RaBaDy4O8 (Pmc21)
functional: PBE0
volume: 15.8 Å³ per atom

ORhZr3 (Pnma), nonmagnetic calculation
functional: r²SCAN
volume: 16.8 Å³ per atom